## amorphous InGaZnO4 (a-InGaZnO4), H atom (neighbours Ga at 1.59 Å (which has 3 O), Ga at 2.07 Å (4 O); nearest O at 2.56 and 2.56 Å) at interstitial H (charge -1; as H on metal; nearest metals Ga at 1.6 Å, Ga at 2.1 Å, Zn at 3.3 Å, In at 3.3 Å and Ga at 3.3 Å)
DFT (r2SCAN) results
remark: such values missed their lab check, which had only other elements; a learned potential made the glass; usually not the lowest form at this charge
quadrupole coupling C_Q of ²H: 0.062 MHz
field-gradient asymmetry η: 0.29